Computed values

Crystal; Symmetry; Method; Result
Ag3Bi3S8Sn; R-3m; DFT (r2SCAN); "Ag-projected ⟨ωph⟩ 65 cm^-1; Bi-projected ⟨ωph⟩ 74 cm^-1; Sn-projected ⟨ωph⟩ 129 cm^-1; S-projected ⟨ωph⟩ 194 cm^-1"
As2Be; C2/c; HSE06 + SOC; "ni(600 K) 5.5e+15 cm⁻³; ni(900 K) 2.4e+17 cm⁻³"